Calculated properties

According to RPBE//rev-vdW-DF2, adsorbed AlBrI3 on the Al-terminated ZrAl3(110) slab in the D0₂₃ structure (remark: the same calculation in rev-vdW-DF2 missed its lab check; some starts fell apart, so it may be short-lived) has a formation energy (reference phases: Al(s), HBr(g), HI(g), H2(g)) of -4.79 eV.
At the r2SCAN with semicore states level, an O atom (bonded to 2 In and 2 Zn at 1.99 to 2.18 Å) (the higher in coupling of 2 such) in In-Ga-Zn oxide (amorphous, 2:1:3 metal atomic ratio) (sample 4, generated by quenching, no defect introduced) (remark: such values missed their lab check; a learned potential made the glass) shows a NQCC C_Q for ¹⁷O of 3.08 MHz.
At the r2SCAN+rVV10 level, the band of the rock of CH3 bonded to N (the higher in wavenumber of 2 such; one mode per cell) at the reacting site after the step O-HfCl3* + Me2NNH2 → O-HfCl2(NHNMe2)* + HCl (earlier: HfCl4 binds at O-H and loses Cl as HCl) on α-cristobalite SiO2(101) with 4.9 single silanols per nm² (1.6 nm² cell) (remark: the product may have lower forms) shows a contrib. of named motion to band of 65 %.
At the optB88-vdW//rev-vdW-DF2 level, CHOH adsorbed on Ru(0001) precovered with 1.3 cod per nm² (1.59 nm² cell, cod: 1,5-cyclooctadiene) (remark: the same calculation in rev-vdW-DF2 missed its lab check on clean surfaces; an adsorbed state may be short-lived; the clean surface's cell may differ in width) shows a shift in adsorption energy vs. the clean surface (positive if weaker) of 0.22 eV.
At the B3LYP-D4/C-PCM level, the fifth transition state in the aqueous cleavage of the Hf-O bond of Hf(OH)3-OHf(OH)3 (a cluster model of HfO2) by H3PO4 (2 further explicit waters, etchant at 1 mol/L, a path on which the metal first binds the new group; at this point: Hf-O breaks) shows a Hf(central)–O(leaving) bond length of 3.235 Å and a magnitude of the imaginary vibrational frequency of 94 cm^-1.
According to PBE0-D3(BJ)//ωB97X-D3(BJ), the reaction of RhF6 with CH3CH2OH to form Rh(CH3CH2O)F5 and HF in the gas phase (remark: the same calculation in ωB97M-V missed its lab check on transition metals' reaction enthalpies; spin-contaminated; a ground state's spin is unsure; a species has a lower, rearranged form) has a ΔH of reaction at 298 K of -122.4 kJ mol⁻¹.
According to RPBE//r2SCAN+rVV10, bare RuAl(110) following oxygen adsorption, 12.0 × 10¹⁴ cm⁻² O added (lateral cell area of 1.00 nm²) (remark: a rebuilt layer, which a real surface needn't reach; r2SCAN+rVV10 missed its lab check on level shifts; r2SCAN+rVV10's magnetism here may be an artefact) has a Δφ vs. the unmodified surface of 0.47 eV.
At the rev-vdW-DF2 + harmonic transition-state theory level, diffusion of subsurface C toward the Si/Ti-terminated Ti5Si3(0001) surface (2.1 C/nm², most stable site at 2.15–4.3 Å depth → most stable site at depth ≤ 2.15 Å) (remark: not checked against measurements) shows a log₁₀(k/s⁻¹) at 200 °C of -23.0, a log₁₀(k/s⁻¹) at 300 °C of -16.7 and a log₁₀(k/s⁻¹) at 400 °C of -12.2.
At the RPBE//r2SCAN+rVV10 level, 4H-SiC(000-1), with one H on each top C atom, after adsorbing 2.0 O per nm² (0.98 nm² cell) (remark: a rebuilt layer, which a real surface needn't reach; on the hexagonally stacked one of this polytype's two terraces; r2SCAN+rVV10 missed its lab check on level shifts) shows a shift of the vacuum level from the unmodified surface, relative to the potential deep in the slab of 0.52 eV.
According to DFT (r2SCAN), an Pd atom dissolved interstitially in amorphous Ru50Ti50 (largest interstitial voids as initial sites, relaxed, arithmetic mean over sites) (remark: this method missed its lab check; a learned potential made the glass; single hops understate the barrier to diffusion) has a min Em (single hop) of 1.20 eV.
According to r2SCAN-D4//ωB97X-D3(BJ), the gas-phase dissociation LaEt2(OH) → LaEt(OH) + C2H5 (remark: not checked against measurements) has a bond dissociation energy at 0 K of 2.29 eV.
At the optB88-vdW//rev-vdW-DF2 level, decomposition of adsorbed Co(CH2CHCH2)(CO)3 to adsorbed Co(CO)3 and adsorbed CH2CHCH2 on the Co(0001) surface (remark: the same calculation in rev-vdW-DF2 missed its lab check; it probably has a faster way to split) shows a transition-state energy referenced to the vapour-phase reactant of -2.20 eV.
At the ωB97M-V/C-PCM//B3LYP-D4 level, the splitting of SiF3-Si(SiH3)(GeH3)2 (a cluster standing in for SiGe) at its Si-Si bond by HF in water (1 M etchant, 3 more waters treated explicitly, associative channel) (remark: this method missed its lab check; in ωB97M-V/SMD it lies below a neighboring minimum, so is no barrier from that side) shows a free energy of TS1 (Si–F formation with H transfer) relative to the isolated reactants at 25 °C of 39.7 kJ mol⁻¹.
According to a mean-field microkinetic model on optB88-vdW//rev-vdW-DF2 (worse than guessing on published processes), thermal ALD of Ir on Ir(100) using CpIr(C2H4)2 and O3 (doses: 10 Pa for 2 s then 100 Pa for 10 s, with 5 s purges) (remark: this model missed its lab check; the model has no sink for the precursor's carbon, so any that stays limits growth; etching; that may be false, as this functional puts deposition too far uphill; the outcome rests on a by-product's vapour pressure, which is very unsure; etching may be this functional's error) has a net growth per cycle (GPC) of Ir at 400 °C of -0.15 atoms/nm².
At the r2SCAN+rVV10 level, t-phase Hf0.5Zr0.5O2 (space group P42/nmc) with 6.25 cation% Zn and 6.25 cation% W (0 GPa, Hf14Zr14Zn2W2O64 quasirandom supercell, single configuration) (remark: this method missed its lab check; the tetragonal cell is distorted, and is tetragonal only on average; the cell is held, and may deform if free; linear only in small fields; functionals disagree widely) shows an average clamped static dielectric constant of 60.6, a lowest principal low-frequency permittivity at constant strain, electronic plus ionic of 19.3, a median principal value of the static relative permittivity tensor, constant strain of 62.1 and a largest principal static εr at constant strain of 100.5.
According to LAK on r2SCAN geometries, an H atom (neighbours Ga at 1.70 Å (which has 4 O), In at 2.16 Å (5 O); nearest O at 2.48 and 2.48 Å) at interstitial H (charge -1; as H on metal; nearest metals Ga at 1.7 Å, In at 2.2 Å, Ga at 2.8 Å, Zn at 2.9 Å and In at 3.0 Å) in amorphous In-Ga-Zn oxide (In:Ga:Zn = 2:3:1) (remark: such values missed their lab check, which had only other elements; a learned potential made the glass; usually not the lowest form at this charge; includes a lasting rearrangement of the glass) has an electric quadrupole coupling constant C_Q of the ²H nucleus of 0.066 MHz and a quadrupole asymmetry parameter η of 0.08.
According to harmonic transition-state theory on rev-vdW-DF2, the reaction SiH3CH3* → CH3* + SiH3* on Si-terminated MnP-type RhSi(011) (axes b < a < c) precovered with 8.8 Cl per nm² (simulation cell of 1.58 nm² in the surface plane) (remark: this method missed its lab check on clean surfaces' barriers; a pose with a barely broken bond is lower; an adsorbed state may be short-lived; the saddle has no imaginary mode on a rigid slab) has a log10 of the forward rate constant in s⁻¹ at 200 °C of 1.8, a log10 of the forward rate constant in s⁻¹ at 300 °C of 3.2 and a log10 of the forward rate constant in s⁻¹ at 400 °C of 4.1.
At the LAK on r2SCAN geometries level, β-Ga2O3 (C2/m) with 4.17% Te occupancy of the Ga sublattice (N_Te = 1.6×10²¹ cm⁻³) (neutral dopants periodically arranged on Cs sites with 6-fold oxygen coordination, undoped lattice constants from r2SCAN, SOC omitted) (remark: not checked against measurements; another form is close in energy, and other methods may prefer it) shows a calculated centroid of the second-lowest majority-spin impurity band in the band gap, measured from the valence band maximum of 3.25 eV, a calculated onset of the second-lowest majority-spin impurity band in the band gap above the VBM of 3.09 eV, a calculated top edge of the second-lowest spin-majority impurity band in the band gap relative to the valence band maximum of 3.34 eV, a fractional occupancy of the second-lowest impurity band in the band gap, majority spin of 100 %, a fraction on the tellurium atom of the second-lowest majority-spin impurity band in the gap of 52 % and a weight of the second-lowest majority-spin in-gap impurity band on the atoms neighboring Te of 32 %.
According to RPBE on PBEsol geometries, He interstitial at the 1/2⟨110⟩ edge dislocation in cubic Al (space group Fm-3m) (b = 1/2⟨110⟩, ξ ∥ ⟨112⟩, (111) glide plane, defect repeated periodically every 9.8 Å along the line) (remark: the same calculation in r2SCAN missed its lab check) has an Eb to the dislocation, positive if attractive of 1.17 eV.
At the DFT (r2SCAN) level, an O atom (neighbours Ga at 1.82 Å (which has 4 O), Zn at 1.97 Å (4 O), In at 2.12 Å (5 O); 4.28 Å from the defect) at an O vacancy holding one H (charge 0; as H on metal; the missing O was bonded to 1 In, 2 Ga and 1 Zn; nearest metals Ga at 1.8 Å, Zn at 2.1 Å, In at 2.3 Å, Ga at 2.4 Å and In at 3.3 Å) in amorphous InGaZnO4 (remark: not checked against measurements; a learned potential made the glass; it may ionize in a larger cell; this form is never the stable one in HSE06) shows a contact hyperfine parameter for O-17 of -57.7 MHz, a ¹⁷O hyperfine principal value (smallest in magnitude) of -48.5 MHz, an intermediate-magnitude principal component of the oxygen-17 hyperfine interaction of -48.8 MHz and an oxygen-17 principal hyperfine parameter A of largest magnitude of -75.7 MHz.
At the RPBE level, H diffusion along the (10-11)[1-210] symmetric tilt grain boundary in hcp Ti (remark: the same calculation in r2SCAN missed its lab check) shows a hydrogen interstitial migration energy in the [1-210] direction of 0.37 eV and a hydrogen interstitial migration energy in the [10-1-2] direction of 0.51 eV.
According to r2SCAN+rVV10, Y-substituted polar orthorhombic HfO2 with Y on 6.25% of cation sites and 1.56% of the O sites vacant to compensate it ((111)-oriented film at +2% epitaxial strain, biaxial, one Hf30Y2O63 special quasirandom structure, uniform switching through the t-phase) (remark: not checked against measurements; the tetragonal structure is distorted) has a switching barrier Eb of 47.0 meV per formula unit, an energy of the switched state relative to the initial state, with the dopant sites unchanged of 14.2 meV per formula unit, a spontaneous polarisation along c, taken as half the switched charge of 43.8 μC cm⁻² and an out-of-plane spontaneous polarization of 24.9 μC cm⁻².
According to r2SCAN+rVV10, the reaction Si-Si + NH3 → Si-NH2 + H-Si of one molecule with one Si-Si bond in amorphous SiO_x network with stoichiometry x = 1.75 (represented by Si40O70) (lowest of all such bonds tested) (remark: this method missed its lab check on reaction energies; the glass is a bond-switching model) has a ΔrE relative to the infinitely separated molecule and glass, negative if exoergic of -0.93 eV.
According to DFT (r2SCAN), oxygen interstitial defect in amorphous In-Ga-Zn oxide of metal composition In:Ga:Zn = 4:2:3 (at a site where it rests at charge 0 as a peroxide ion, with O bonded to In at 2.14 Å, In at 2.25 Å, In at 2.34 Å, and O bonded to In at 2.15 Å, Fermi level at the conduction band minimum, against ½O2) (remark: a learned potential made the glass; not checked against measurements, and a related check on crystals missed; one site in one model) has a ΔEf (charge 0) of 0.77 eV.
According to ωB97X-D3(BJ), the product complex for the gas-phase ligand-exchange reaction NbF5 + SiCl(CH3)3 → NbClF4 + SiF(CH3)3 (singlet spin state) has a separation of the silicon and fluorine atoms between which the reaction forms a bond of 1.69 Å and a Mayer bond order for the silicon–fluorine bond established in the course of the reaction of 0.75.
At the r2SCAN ΔSCF level, the N(P)–Zn(Ga) center in zincblende GaP (charge -1, atom: Zn with 1 N at 2.13 Å and 3 P at 2.41 Å, part of the defect) (remark: such values missed their lab check, which had only other elements; one k-point can split like atoms by about 0.3 eV) shows a ΔEB(Zn 2p) relative to Zn_Ga (q = -1) of 0.13 eV, an initial-state term of ΔEB(Zn 2p) (reference: Zn on the Ga site, defect charge -1) of -0.20 eV and a core-hole screening contribution to the Zn 2p binding-energy shift with respect to substitutional Zn_Ga with charge -1 of 0.33 eV.
According to optB86b-vdW on r2SCAN geometries, lanthanum diffusion via vacancies in cubic AlIr (space group Pm-3m) (substitutional on the Ir site, paired with V_Ir) (remark: not checked against measurements; an upper bound; activation energies built on it missed their lab check) has a 3D migration barrier of 3.73 eV and an E_saddle,max (solute hops) − E_min (solute–vacancy pair) of 0.94 eV.
According to rev-vdW-DF2, atomic I adsorbed on Ru/Si-terminated CsCl-type RuSi(110) precovered with 14.4 Si per nm² (simulation cell of 0.97 nm² in the surface plane) (remark: the surface itself rearranges) has a q_ads (Bader) of -0.48 e, a work function change upon adsorption, ΔΦ of 0.50 eV and a maximum harmonic vibrational wavenumber of the adsorbate of 135 cm^-1.
At the HSE06 on r2SCAN geometries level, an O atom (neighbours Ga at 1.86 Å (which has 4 O), Ga at 1.89 Å (4 O), Ga at 1.93 Å (5 O); 2.45 Å from the defect) at interstitial H (charge -1; as H on metal; nearest metals Ga at 1.7 Å, Ga at 1.8 Å, Ga at 2.8 Å, Ga at 3.0 Å and Ga at 3.6 Å) in gallium zinc oxide (amorphous, 5 Ga per 1 Zn) (remark: such values missed their lab check; a learned potential made the glass; usually not the lowest form at this charge; includes a lasting rearrangement of the glass) shows a NQCC C_Q for ¹⁷O of 6.10 MHz and a quadrupole asymmetry parameter η of 0.36.
At the hybrid DFT (HSE06) level, Ag on Hf's site in HfZrO4 (space group P21) (an ordered alloy) shows an E_ZPL (electron capture, initial charge -2) of 2.88 eV, a Franck-Condon shift dFC for capture of an electron by a center of charge -2 of 1.02 eV, a mean energy of the phonons coupled to electron capture by a center of charge -2 of 66 meV, a lower bound on the HR factor for electron capture at charge -2 of 15.6, a classical electron capture barrier ΔEb (initial charge -2) of 0.84 eV and a PL peak position for radiative electron capture by the -2 charge state of 1.86 eV.
At the B3LYP-D4/C-PCM level, the intermediate in aqueous H2O2 oxidation of the Si-Si bond of SiH2(SiH3)-SiH3, a silicon cluster model (6 further explicit waters, etchant at 1 mol/L, multistep oxidation; at this point: with the bond whole) shows a r(Si–Si_leaving) of 2.360 Å.
At the ωB97M-V/SMD//B3LYP-D4 level, the first transition state in the aqueous cleavage of the Si-O bond of Si(CH3)(OH)2-OSiH3 (a cluster model of a low-k organosilicate) by HF2⁻ (1 further explicit water, etchant at 1 mol/L, associative path; at this point: Si-F forms) shows a Si-O WBO (bond to leaving group) of 0.61, an intrinsic atomic orbital partial charge on the central silicon atom of 1.81 e, an IAO charge q(O) of the leaving atom of -1.04 e and a Si-F WBO (bond being formed) of 0.24.